Crystal, System, Method, Remark, Result
an isolated pair of neutral Li and Ca atoms, "lowest electronic state found, relative to the separate atoms", scalar-relativistic ωB97M-V, not checked against measurements, interatomic potential energy U(r) at r = 0.07 Å 7773.2 eV; interatomic potential energy U(r) at r = 0.1 Å 4625.0 eV; interatomic potential energy U(r) at r = 0.125 Å 3269.0 eV; interatomic potential energy U(r) at r = 0.15 Å 2434.9 eV; interatomic potential energy U(r) at r = 0.2 Å 1494.5 eV; interatomic potential energy U(r) at r = 0.25 Å 985.5 eV
isolated neutral Be–Ar atom pair, "lowest state found, referenced to the free atoms", scalar-relativistic LDA, not checked against measurements, interatomic potential energy U(r) at r = 0.07 Å 9328.8 eV; interatomic potential energy U(r) at r = 0.1 Å 5545.4 eV; interatomic potential energy U(r) at r = 0.125 Å 3912.3 eV; interatomic potential energy U(r) at r = 0.15 Å 2907.5 eV; interatomic potential energy U(r) at r = 0.2 Å 1780.8 eV; interatomic potential energy U(r) at r = 0.25 Å 1176.2 eV
isolated neutral Mg–Rb atom pair, "lowest state found, referenced to the free atoms", scalar-relativistic MP2, not checked against measurements, interatomic potential energy U(r) at r = 3.5 Å 0.117 eV
isolated neutral Rb–Ru atom pair, "lowest state found, referenced to the free atoms", scalar-relativistic CCSD(T), not checked against measurements, interatomic potential energy U(r) at r = 0.45 Å 3369.2 eV; interatomic potential energy U(r) at r = 0.5 Å 2404.5 eV; interatomic potential energy U(r) at r = 0.6 Å 1328.6 eV; interatomic potential energy U(r) at r = 0.7 Å 797.0 eV; interatomic potential energy U(r) at r = 0.8 Å 495.1 eV; interatomic potential energy U(r) at r = 0.9 Å 307.9 eV
isolated neutral Ca–I atom pair, "lowest state found, referenced to the free atoms", scalar-relativistic ωB97M-V, not checked against measurements, interatomic potential energy U(r) at r = 1.2 Å 90.16 eV; interatomic potential energy U(r) at r = 1.3 Å 62.91 eV; interatomic potential energy U(r) at r = 1.4 Å 44.64 eV; interatomic potential energy U(r) at r = 1.5 Å 31.50 eV; interatomic potential energy U(r) at r = 1.6 Å 22.08 eV; interatomic potential energy U(r) at r = 1.8 Å 10.00 eV
isolated neutral P–Co atom pair, "lowest state found, referenced to the free atoms", scalar-relativistic CCSD(T), not checked against measurements, interatomic potential energy U(r) at r = 0.2 Å 7737.7 eV; interatomic potential energy U(r) at r = 0.25 Å 4904.0 eV; interatomic potential energy U(r) at r = 0.3 Å 3200.2 eV; interatomic potential energy U(r) at r = 0.35 Å 2172.4 eV; interatomic potential energy U(r) at r = 0.4 Å 1514.9 eV; interatomic potential energy U(r) at r = 0.45 Å 1085.2 eV
an isolated pair of neutral Se and Sr atoms, "lowest electronic state found, relative to the separate atoms", scalar-relativistic PBE0, not checked against measurements, interatomic potential energy U(r) at r = 2.2 Å -2.089 eV; interatomic potential energy U(r) at r = 2.4 Å -3.100 eV
an isolated pair of neutral N and Lu atoms, "lowest electronic state found, relative to the separate atoms", scalar-relativistic PBE0, not checked against measurements, interatomic potential energy U(r) at r = 1.1 Å 22.32 eV; interatomic potential energy U(r) at r = 1.2 Å 11.69 eV; interatomic potential energy U(r) at r = 1.3 Å 5.277 eV; interatomic potential energy U(r) at r = 1.4 Å 1.331 eV; interatomic potential energy U(r) at r = 1.5 Å -1.111 eV; interatomic potential energy U(r) at r = 1.6 Å -2.580 eV
isolated neutral Al–In atom pair, "lowest state found, referenced to the free atoms", scalar-relativistic PBE0, not checked against measurements, interatomic potential energy U(r) at r = 0.5 Å 1200.1 eV; interatomic potential energy U(r) at r = 0.6 Å 692.1 eV; interatomic potential energy U(r) at r = 0.7 Å 428.7 eV; interatomic potential energy U(r) at r = 0.8 Å 273.8 eV; interatomic potential energy U(r) at r = 0.9 Å 170.2 eV; interatomic potential energy U(r) at r = 1 Å 106.8 eV
isolated neutral Ga–Tc atom pair, "lowest state found, referenced to the free atoms", scalar-relativistic LDA, not checked against measurements, interatomic potential energy U(r) at r = 0.3 Å 8416.0 eV; interatomic potential energy U(r) at r = 0.35 Å 5655.0 eV; interatomic potential energy U(r) at r = 0.4 Å 3909.5 eV; interatomic potential energy U(r) at r = 0.45 Å 2804.5 eV; interatomic potential energy U(r) at r = 0.5 Å 2061.1 eV; interatomic potential energy U(r) at r = 0.6 Å 1079.3 eV
an isolated pair of neutral He and Ir atoms, "lowest electronic state found, relative to the separate atoms", scalar-relativistic LDA, "not checked against measurements; lacks spin-orbit coupling, which matters here", interatomic potential energy U(r) at r = 2 Å 0.044 eV; interatomic potential energy U(r) at r = 2.2 Å -0.006 eV; interatomic potential energy U(r) at r = 2.4 Å -0.020 eV; interatomic potential energy U(r) at r = 2.6 Å -0.029 eV; interatomic potential energy U(r) at r = 2.8 Å -0.031 eV
isolated neutral I–Xe atom pair, "lowest state found, referenced to the free atoms", scalar-relativistic PBE0, not checked against measurements, interatomic potential energy U(r) at r = 0.35 Å 10199.7 eV; interatomic potential energy U(r) at r = 0.4 Å 7142.7 eV; interatomic potential energy U(r) at r = 0.45 Å 5127.6 eV; interatomic potential energy U(r) at r = 0.5 Å 3781.2 eV; interatomic potential energy U(r) at r = 0.6 Å 2104.4 eV; interatomic potential energy U(r) at r = 0.7 Å 1268.6 eV
isolated neutral V–Mn atom pair, "lowest state found, referenced to the free atoms", scalar-relativistic r²SCAN, not checked against measurements; r2SCAN's free V atom has a configuration that isn't the lowest in CCSD(T), interatomic potential energy U(r) at r = 1.4 Å 0.906 eV; interatomic potential energy U(r) at r = 1.5 Å -0.592 eV; interatomic potential energy U(r) at r = 1.6 Å -1.215 eV
an isolated pair of neutral Ga and In atoms, "lowest electronic state found, relative to the separate atoms", scalar-relativistic CCSD(T), not checked against measurements, interatomic potential energy U(r) at r = 2.4 Å -0.952 eV
isolated neutral V–Te atom pair, "lowest state found, referenced to the free atoms", scalar-relativistic PBE0, not checked against measurements, interatomic potential energy U(r) at r = 1.3 Å 49.02 eV; interatomic potential energy U(r) at r = 1.4 Å 32.25 eV; interatomic potential energy U(r) at r = 1.5 Å 20.71 eV; interatomic potential energy U(r) at r = 1.6 Å 12.72 eV; interatomic potential energy U(r) at r = 1.8 Å 3.323 eV; interatomic potential energy U(r) at r = 2 Å -0.956 eV
isolated neutral Rh–Pd atom pair, "lowest state found, referenced to the free atoms", scalar-relativistic ωB97M-V, not checked against measurements, interatomic potential energy U(r) at r = 0.8 Å 560.4 eV; interatomic potential energy U(r) at r = 0.9 Å 331.0 eV; interatomic potential energy U(r) at r = 1 Å 201.8 eV; interatomic potential energy U(r) at r = 1.1 Å 126.3 eV; interatomic potential energy U(r) at r = 1.2 Å 80.37 eV; interatomic potential energy U(r) at r = 1.3 Å 50.63 eV